Crystal & Space group & Case & Functional & Remark & Result \\
\hline
SrY₄Se₅ & C2/m, no. 12 & (110) surface plane, 7.7 Å film & HSEsol & - & calculated electronic band gap 0.00 eV \\
TaIrO₄ & C2/m, no. 12 & - & PBEsol & - & conduction-band effective mass 0.59 m0 \\
A15 Ta₃Pt & - & - & PBEsol & - & cell volume per atom 16.9 Å³ per atom \\
tetragonal HfO₂ & - & point defect Cr(Hf), 1 in 8 & PBEsol+SOC & - & total spin moment ms of the cell 2 μ_B; max. atomic spin moment ms 1.844 μ_B; maximum absolute m_orb over all atomic sites 0.038 μ_B \\
Sc₂TeSe & P6₃/mmc, no. 194 & point defect S(Te), 1 in 8 & HSE06 & - & DOS within ~0.4 eV of EF 0.356 states/eV per atom \\
Ni8Sn2Sb & Immm & (001) surface, 16.4 Å film & r2SCAN & - & calculated electronic band gap 0.00 eV \\
ZrTa2Ir2Ga2 & R-3m & neutral Ir-on-Ta antisite, 28-atom cell & r2SCAN & - & DOS within ~0.4 eV of EF 0.412 states/eV per atom \\
SrCuMnTe3 & P21/m & - & r2SCAN+rVV10 & - & net magnetization 0.69 μB/atom \\
ScRhCu₄ & F4̄3m, no. 216 & neutral point defect Sc(Rh), 24-atom cell, from the pure elements & rev-vdW-DF2 & doubtful: it includes the strain energy of another functional's geometry & formation energy E_f 0.16 eV \\
Fe₃Ni & R3̄m, no. 166 & (0001) surface plane, 4.0 Å film & LDA & - & calculated electronic band gap 0.00 eV \\
Al₂GeSiO₇ & Cc, no. 9 & neutral point defect V(O) (site 3 of 7), 44-atom cell, from the pure elements & MACE-MPA-0 (machine-learned potential) & - & formation energy E_f 6.60 eV \\
Mg₂MnGaN₄ & Pmn2₁, no. 31 & - & HSE06 & - & cell volume per atom 11.6 Å³ per atom \\
Sr14CaMg & P4/mmm & neutral H interstitial, 32-atom cell & OFR2 & - & DOS within ~0.4 eV of EF 1.234 states/eV per atom \\
Ti₃Ga & Pmmn, no. 59 & (100) surface plane, 4.6 Å film & r2SCAN+rVV10 & - & electron work function 4.51 eV \\
La2Fe2O3S2 & I4/mmm & (100) surface, 5.9 Å film & r2SCAN & - & surface formation energy 1.11 J m⁻² \\
CaRu₂Ga₃ & Cmcm, no. 63 & point defect Co(Ru), 1 in 8 & PBEsol & - & substitutional energy -0.03 eV \\
SrCa2TeO6 & R-3 & H substituting for O, 1 in 18 & r2SCAN & - & total spin moment ms of the cell 1 μ_B; max. atomic spin moment ms 0.139 μ_B \\
Sc₅Ni₂Sn & Fmmm, no. 69 & neutral point defect V(Sc) (3-fold site), 32-atom cell, from the pure elements & HSE06 & doubtful: it includes the strain energy of another functional's geometry & formation energy E_f 1.88 eV \\
Hg2SeTe & I-42m & - & r2SCAN & - & cell length a 6.396 Å; cell parameter along the c axis 25.42 Å; crystal density 7.764 g/cm³; ⟨dNN⟩ 2.720 Å; avg. distance from Hg to its 4 NNs 2.768 Å \\
Li₂RuBr₆ & P3̄1m, no. 162 & - & r2SCAN+D3(BJ)-ATM & - & net magnetization 0.22 μB/atom \\
SrRhGeSi2 & I4mm & Cu substituting for Si, 1 in 10 & HSE06 & - & substitutional energy 0.98 eV \\
RbNaPtF₆ & P312, no. 149 & neutral point defect Hᵢ, 27-atom cell & LDA & - & total spin moment ms of the cell 1 μ_B; max. atomic spin moment ms 0.636 μ_B \\
PtSn₂V₂Se₁₀ & Cm, no. 8 & - & HSE06 & - & net magnetization 0.17 μB/atom \\
Mg₄PdAl & I422, no. 97 & - & EAM (force field) & without LO-TO splitting & highest optical phonon frequency at Γ 327 cm^-1 \\
HfZr₂Pd & P4/mmm, no. 123 & neutral point defect Hfᵢ, 32-atom cell, from the pure elements & r2SCAN-L & doubtful: it includes the strain energy of another functional's geometry & formation energy E_f 4.30 eV \\
ZrAgAl & P31m, no. 157 & neutral point defect Zr(Al), 27-atom cell & PBEsol & - & DOS within ~0.4 eV of EF 0.742 states/eV per atom \\
MnFe4Ni5 & P4/m & (101) surface, 8.9 Å film & r2SCAN+rVV10 & - & net magnetization 1.96 μB/atom \\
Nb₈Au & I4/mmm, no. 139 & (110) surface plane, 13.7 Å film & HSE06 & - & DOS within ~0.2 eV of EF 0.847 states/eV per atom \\
V2Rh3 & Immm & - & HLE17 & - & DOS within ~0.2 eV of EF 1.188 states/eV per atom \\
Ag₅Al & Cmmm, no. 65 & (010) surface plane, 6.0 Å film & PBEsol & - & DOS within ~0.2 eV of EF 0.364 states/eV per atom \\
GaAl₃AsSb₃ & P3m1, no. 156 & neutral point defect V(Sb) (site 3 of 3), 32-atom cell & r2SCAN & - & average displacement of first-nearest-neighbor atoms away from the defect site -0.088 Å; maximum change in position of a host atom 0.460 Å \\
Te₂O₃F₂ & P1̄, no. 2 & point defect Se(O) (site 3 of 3), 1 in 12 & PBEsol & - & calculated widest DOS gap near the Fermi level EF 2.671 eV; calculated electronic gap between occupied and empty levels 2.671 eV \\